Calculated properties

r2SCAN+SOC gives P substituting for Te in Pt2Te (space group P63/mmc) (1 in 8) a substitution energy of -0.2 eV.
r2SCAN gives P_Sb (site 2 of 3) in Al6AsSb5 (space group C2) (1/20 substitution) a substitution energy of -0.6 eV.
PET-OMat-S (machine-learned potential) predicts that Sb_Sn (site 4 of 6) in Sn2GeSi (space group Pm) (1/12 substitution) has a substitution energy of 0.4 eV.
r2SCAN gives Co_Ni in Al4NiPtRu2 (space group P4/mmm) (1/4 substitution) a substitution energy of 0.4 eV.
LDA predicts that Pt_Ti in L12 Ir3Ti (1/8 substitution) (remark: doubtful: it includes the strain energy of another functional's geometry) has a substitution energy of 3.6 eV.
LDA gives Pt substituting for Ni (5-fold site) in ScNi2Ge3 (space group Fmmm) (1 in 8) (remark: doubtful: it includes the strain energy of another functional's geometry) a substitution energy of 0.1 eV.
SOGGA gives Sc_Au in Au (gold) (space group Im-3m) (1/32 substitution) (remark: doubtful) a substitution energy of -2.4 eV.
PBEsol predicts that Sb_Se (site 1 of 2) in Hf5S6Se4 (space group C2/m) (1/12 substitution) (remark: doubtful: it includes the strain energy of another functional's geometry) has a substitution energy of 2.6 eV.
rVV10 gives Li substituting for Sn (site 1 of 7) in CdSn7O8 (space group P4mm) (1 in 14) a substitution energy of -0.6 eV.
HSE06 predicts that Hf_U in Cu4AgU (space group F-43m) (1/4 substitution) (remark: not the ground state; doubtful: it includes the strain energy of another functional's geometry) has a substitution energy of -2.7 eV.
HSE06 gives Zn substituting for Ga (site 1 of 2) in In3Ga2Al3As8 (space group Cm) (1 in 6) a substitution energy of 1.1 eV.
LDA gives Mg_Ca in CaBaGe (space group Pnma) (1/8 substitution) (remark: doubtful: it includes the strain energy of another functional's geometry) a substitution energy of 0.4 eV.
r2SCAN predicts that vanadium substituting for Sb in Cu3SbSe4 (space group I-42m) (1/4 substitution) has a substitution energy of -1.4 eV.
vdW-DF-cx predicts that Al_Ga in GaIr3Y2 (space group R-3m) (1/4 substitution) (remark: doubtful: it includes the strain energy of another functional's geometry) has a substitution energy of -0.4 eV.
LDA gives Al_Zn in ZnNi3Y2Ge4 (space group P-4m2) (1/4 substitution) (remark: doubtful: it includes the strain energy of another functional's geometry) a substitution energy of -0.2 eV.
r2SCAN gives Ag substituting for Au (site 1 of 3) in Sr2MgAu4Ge3 (space group P-4m2) (1 in 16) a substitution energy of 0.3 eV.
r2SCAN predicts that Sc_Ti (next to 3 In, 8 Pd and 3 Ti) in InPd3Ti2 (space group P-3m1) (1/12 substitution) has a substitution energy of -0.9 eV.
PBEsol predicts that Ti_Sc (site 1 of 2) in Sc3SiS2 (space group C2/m) (1/15 substitution) has a substitution energy of 1.2 eV.
r2SCAN+SOC gives B substituting for Te in Nb3Te (space group Pm-3n) (1 in 8) a substitution energy of 1.5 eV.
r2SCAN+rVV10 predicts that Y_Ba (10-fold site) in Ba4OBr6 (space group P63mc) (1/16 substitution) (remark: doubtful: it includes the strain energy of another functional's geometry) has a substitution energy of 2.8 eV.
PBEsol predicts that Au substituting for Rh in V6RhGa (space group Pm-3) (1 in 4) has a substitution energy of 1.0 eV.
PBEsol+D3(BJ) predicts that B_Ga (site 1 of 3) in Ga3In3As2Sb4 (space group Pmm2) (1/6 substitution) (remark: doubtful: it includes the strain energy of another functional's geometry) has a substitution energy of 1.5 eV.
PBEsol gives Hg substituting for Ga (5-fold site) in CaPt4Ga6 (space group P-6m2) (1 in 18) a substitution energy of 1.3 eV.
PET-OMat-S (machine-learned potential) predicts that As_Al (11-fold site) in δ-Al3Pd2 (1/27 substitution) has a substitution energy of 1.2 eV.